First-principles data

optB88-vdW//rev-vdW-DF2 predicts that MoI<sub>4</sub>/Mo<sub>3</sub>Si(110) (Si termination, CH<sub>3</sub> precoverage 7.4 nm⁻²) (supercell area of 1.35 nm²) (remark: the same calculation in rev-vdW-DF2 missed its lab check on clean surfaces; the layer has a lower arrangement that the search missed) has an E<sub>ad</sub> (negative = bound) of -0.70 eV.
PBEsol on r²SCAN+rVV10 geometries gives a wurtzite-phase Al<sub>0.67</sub>Sc<sub>0.33</sub>N(0001) layer between two molybdenum (110) contacts held at the same potential (8 cation planes thick, ordered alloy with zigzag chains of the rarer cation, bcc Mo strained to fit the film, abrupt single-domain model, polarized from bottom to top, with one N vacancy in the layer of cation plane 2 from the bottom, one per 83 Å², neutral cell) (remark: not checked against measurements) an uncorrected E<sub>vac</sub> relative to N<sub>2</sub> at 0 K of 3.95 eV.
r²SCAN molecular dynamics gives one impact of a neutral 25 eV Xe atom on initially bare Si(100), with buckled dimers (p(2×2)), after adding 13.5 F per nm² (incident along the normal, aimed at a point 0.1 Å from the highest Si atom, on a line that passes 1.30 Å from F 0.8 Å above the top and 1.50 Å from F 0.6 Å above the top, slab at 0 K, depths below the host's highest atom, negative above it) (remark: one trajectory, not a mean) a kinetic energy of the target slab 1.3 fs into the simulation of 0.00 eV, a kinetic energy of the target slab 11.6 fs into the simulation of 0.00 eV, a kinetic energy of the target slab 22.4 fs into the simulation of 0.07 eV, a kinetic energy of the target slab 33.8 fs into the simulation of 1.45 eV, a kinetic energy of the target slab 44.3 fs into the simulation of 5.96 eV and a kinetic energy of the target slab 49.6 fs into the simulation of 8.66 eV.
G0W0@ωB97X-D3(BJ)//ωB97X-D3(BJ) gives gaseous InMe2(OH2) (name: aquadimethylindium) (remark: not checked against measurements) a negative of the energy of occupied level 13 relative to vacuum, counted from the highest, degenerate levels grouped of 21.3 eV, a negative of the energy of occupied level 14 relative to vacuum, counted from the highest, degenerate levels grouped of 23.4 eV, a negative of the energy of occupied level 15 relative to vacuum, counted from the highest, degenerate levels grouped of 23.4 eV and a negative of the energy of occupied level 16 relative to vacuum, counted from the highest, degenerate levels grouped of 33.4 eV.
binary-encounter-Bethe (BEB) theory on G0W0 levels//ωB97X-D3(BJ) predicts that gaseous BFBr (name: bromofluoroboron) (remark: this method missed its lab check) has a maximum total electron-impact ionization cross section of 6.82 Å².
r²SCAN+rVV10 gives a single Sb atom adsorbed at an A-type, square-microfaceted step of Os(0001) (remark: not checked against measurements) an adsorption energy of the adatom attached to the step from the lower terrace, free-atom reference (negative = bound) of -5.862 eV.
PBEsol predicts that ordered Sc-for-W substitution (1 per 16 W sites) in W (tungsten) (Im-3m) (charge-neutral W<sub>15</sub>Sc cell with Pm-3m symmetry, uniaxial tensile loading along [100], all other stress components relaxed to zero) (remark: not checked against measurements; earlier instabilities weren't tested) has a tensile σ<sub>ideal</sub> (first true-stress peak) of 29.5 GPa and a nominal tensile strain at the stress maximum of 15 %.
G0W0@ωB97X-D3(BJ)//ωB97X-D3(BJ) predicts that gaseous SiOFBr (name: bromofluorooxosilicon) (remark: not checked against measurements) has a negative of the energy of occupied level 9 relative to vacuum, counted from the highest, degenerate levels grouped of 26.0 eV, a negative of the energy of occupied level 10 relative to vacuum, counted from the highest, degenerate levels grouped of 29.3 eV and a negative of the energy of occupied level 11 relative to vacuum, counted from the highest, degenerate levels grouped of 38.8 eV.
one-shot HSE06 on r²SCAN+rVV10 orbitals and geometries gives a (100) slab in vacuum with 7 cation layers cleaved from bulk rock-salt MgO (space group Fm-3m) (3×3, bare, 1 Ba for Mg per cell (79 Å²), dopants in the topmost cation layer) (remark: not checked against measurements; the k-mesh can miss a band edge) an ionization potential (IP) at the face nearest the dopants of 4.88 eV, an ionization energy I of the face farther from the dopants of 6.26 eV, a dopant-side electron affinity of 0.72 eV, an E<sub>vac</sub> − E<sub>CBM</sub> at the far surface of 2.10 eV and a computed bandgap (counting any surface states) of 4.16 eV.
G0W0@ωB97X-D3(BJ)//ωB97X-D3(BJ) predicts that gaseous BMe2(NHMe) (name: dimethyl(methylamino)borane) has a negative of the energy of occupied level 7 relative to vacuum, counted from the highest, degenerate levels grouped of 14.6 eV, a negative of the energy of occupied level 8 relative to vacuum, counted from the highest, degenerate levels grouped of 15.1 eV, a negative of the energy of occupied level 9 relative to vacuum, counted from the highest, degenerate levels grouped of 15.7 eV and a negative of the energy of occupied level 10 relative to vacuum, counted from the highest, degenerate levels grouped of 17.4 eV.
r²SCAN+rVV10 predicts that the band of the C-H stretch of CH3 bonded to N (the lower in wavenumber of 2 such; 2 modes per cell) at the reacting site before the step NMe2* → MeN=CH2* + H* (earlier: NMe2 is adsorbed alone) on bare Ru(0001) surface (1.0 nm² surface cell) (remark: such values missed their lab check in r2SCAN+rVV10) has a min. harmonic freq. in the band of 2775 1/cm and a harmonic frequency ω of the band's highest-frequency mode of 2808 1/cm.
detailed balance with unit sticking on r²SCAN+rVV10//rev-vdW-DF2 gives Al(CH3CH(CH2)CH3)I2 adsorbed on Al/Cu-terminated θ-CuAl2(101) (remark: the same calculation in rev-vdW-DF2 missed its lab check on binding energies; some starts fell apart, so it may be short-lived) a base-10 logarithm of the desorption rate constant in s⁻¹ at 200 °C of -4.6, a base-10 logarithm of the desorption rate constant in s⁻¹ at 300 °C of -0.7 and a base-10 logarithm of the desorption rate constant in s⁻¹ at 400 °C of 2.0.
r²SCAN+rVV10 on rev-vdW-DF2 geometries gives an ordered monolayer of the aminosilane C16H21NSi (O-H* + R-SiMe2(NMe2) → O-SiMe2R* + HNMe2, R = biphenyl-4-yl) on 4H-SiC(0001), with one OH on each top Si atom (2.44 molecules per nm², 1 per cell) (remark: not checked against measurements; on the hexagonally stacked one of this polytype's two terraces) an energy change per molecule on reaction of the gas with the uncoated surface (negative if energy is released) of -0.46 eV.
r²SCAN+rVV10 predicts that the reaction P=O + H2 → P(H)-OH of one molecule with one P=O bond in borophosphosilicate glass (Si<sub>28</sub>B<sub>6</sub>P<sub>4</sub>O<sub>75</sub>, B:P:Si = 3:2:14) (for a typical P=O bond of 1.45 Å, d(P–O) = 1.45, 1.56, 1.56, 1.58 Å at the attacked P, doubly bonded O coordinated to 1 P) (remark: not checked against measurements; the glass is a bond-switching model) has an E(pre-reaction complex) − E(empty glass) − E(free molecule) of 0.27 eV.
rev-vdW-DF2 predicts that the band of the Ge-H stretch of GeH bonded to three Ge (2 modes per cell) beside the reacting site before the step H2S(g) → SH* + H* (at two bonded surface atoms (bare Ge and bare Ge)) on otherwise hydrogen-terminated Ge(110) surface (1.4 nm² surface cell) has an avg. bond length (stretching bonds) of 1.563 Å.
HSE06 predicts that a nitrogen–aluminum divacancy (Va<sub>N</sub>–Va<sub>Al</sub>) in AlN (aluminum nitride) (net spin moment: 0 μB for charge +2, 1 μB for charge +1) (remark: the spin is unsure; may be a broken-symmetry spin state; the carrier moves to other atoms on the way, and a lower barrier may exist; the carrier changes its orbital on the way; such barriers missed their lab check, and real ones can be far lower) has a classical hole capture barrier at charge +1 from the configuration coordinate diagram of 0.23 eV and a Marcus hole-capture barrier, q = +1 of 0.10 eV.
PBEsol ΔSCF on HSE06 geometries gives an O atom (bonded to 3 Al at 1.78 to 1.88 Å; 2.6 Å from the defect's centre; 5.4 Å into the amorphous Al2O3 from the interface) at an O vacancy (charge -2; 5.2 Å into the amorphous Al2O3 from the interface) in a stack of amorphous Al<sub>2</sub>O<sub>3</sub> film on amorphous SiO<sub>2</sub> (remark: atoms' shifts narrowly missed their lab check; one small model of the interface) an O 1s binding energy shift with respect to the same atom without the defect of -0.90 eV, an O 1s core-level shift in the initial-state approximation, with respect to the same atom in the absence of the defect of -0.54 eV and a final-state component of the O 1s CLS vs. the same atom in the defect-free cell of -0.36 eV.
r²SCAN ΔSCF on r²SCAN+rVV10 geometries predicts that a C atom (in C9H17N2Zr; bonded to H, 2 C and Zr; one of 5 alike) of the adsorbed product of the step ZrCp(NMe2)3 → Zr(C5H5)(NMe2)2* + NMe2* on bare monoclinic-phase HfO<sub>2</sub> (-111) substrate (0.76 nm⁻² coverage) (remark: not checked against measurements; the product may have lower forms) has a C 1s core-level shift (CLS) vs. C bonded to H, 2 C and Zr in gas-phase ZrCp(NMe2)3 of 0.36 eV, an initial-state part of the C 1s shift (relative to C bonded to H, 2 C and Zr in gaseous ZrCp(NMe2)3) of 1.28 eV and a final-state (screening) part of the C 1s shift (relative to C bonded to H, 2 C and Zr in gaseous ZrCp(NMe2)3) of -0.92 eV.
LAK on r²SCAN geometries predicts that an O atom (bonded to 2 Ga and 1 Zn; to 2 Ga and 2 Zn without the defect; 1.51 Å from the defect) at interstitial H (charge -1; as a hydroxyl; nearest metals Ga at 2.2 Å, Zn at 2.4 Å, Zn at 2.5 Å, Ga at 2.5 Å and Zn at 2.6 Å) in a-InGaZnO (In:Ga:Zn = 1:2:1) (remark: such values missed their lab check; a learned potential made the glass; metals trap two of the electrons, and in HSE06 such forms are almost never as stable as charge +1; includes a lasting rearrangement of the glass) has a ¹⁷O quadrupolar coupling constant C_Q of -4.28 MHz.
r²SCAN on HSE06 geometries gives the Li–Ge complex (Li<sub>Ga</sub>–Ge<sub>Ga</sub>) in GaN (gallium nitride) (charge +1, spin 1, about C1 symmetry, nucleus: Ga with 4 N at 1.93 to 1.95 Å, 1.95 Å from the atom with the most spin) (remark: the isotropic part lacks core polarization; in a test radical the isotropic part was over 25% off the all-electron value) an isotropic hf interaction constant a of ⁶⁹Ga of -49.6 MHz and a b(⁶⁹Ga) (axial hf term, A∥ = a + 2b) of -0.60 MHz.
HSE06 predicts that an In atom (bonded to 5 O at 2.07 to 2.19 Å; 2.7 Å from the defect's centre; 6.1 Å into the amorphous InGaZnO4 from the interface) at an O vacancy with added 2 H (charge +4; 6.3 Å into the amorphous InGaZnO4 from the interface) in a stack of amorphous Al<sub>2</sub>O<sub>3</sub> film on amorphous InGaZnO<sub>4</sub> (remark: one small model of the interface; includes a wider rearrangement of the stack; an unsure alignment; the passivant doesn't stay bonded at the defect) has an IAO partial charge on In in the ground state of 1.23 e.
r²SCAN gives a Ga atom (neighbours O at 1.82, 1.83, 1.87 and 1.88 Å; nearest metal Ga at 2.99 Å; 4.13 Å from the defect) at an O vacancy with one H 3.0 Å away (charge 0; as H on metal; the missing O was bonded to 3 Ga; the metals nearest to the vacant site are Ga at 1.2 Å, Ga at 1.8 Å, Ga at 2.5 Å, Ga at 3.1 Å and Ga at 3.2 Å) in amorphous Ga<sub>2</sub>O<sub>3</sub> (remark: not checked against measurements; a learned potential made the glass; this method's Ga and In couplings were 30 to 70% too small in two measured radicals; the isotropic part lacks core polarization; this form is never the stable one in HSE06) an a<sub>iso</sub> for ⁶⁹Ga of 43.9 MHz, a principal value of A(⁶⁹Ga) with the smallest magnitude of 41.9 MHz, an intermediate-magnitude principal value of the ⁶⁹Ga hyperfine tensor of 42.7 MHz and a principal value of A(⁶⁹Ga) with the largest magnitude of 47.0 MHz.
r²SCAN predicts that an O atom (bonded to 2 In and 2 Zn at 1.96 to 2.22 Å) in amorphous In-Zn oxide (In:Zn = 1:1) (defect-free, quenched sample 5) (remark: such values missed their lab check; a learned potential made the glass) has a ¹⁷O quadrupolar coupling constant C_Q of 3.77 MHz and a quadrupolar asymmetry parameter η<sub>Q</sub> of 0.79.
r²SCAN+rVV10 gives a top Sn atom (originally bonded to 5 O and 1 F) carrying 2 N2H4 on fluorinated (110)-oriented rutile SnO<sub>2</sub> with a surface fluorine concentration of 9.3 atoms nm⁻² (1.29 nm² supercell) (remark: a state may be metastable; sensitive to the slab's thickness) a QTAIM charge of the Sn atom of 2.46 e, a summed ligand Bader charge of 0.47 e, an outward relaxation of the Sn atom of 1.06 Å, a minimum bond length of the Sn atom to the surface of 2.21 Å and a CN of Sn to the surface (remaining bonds, excluding ligands) of 4.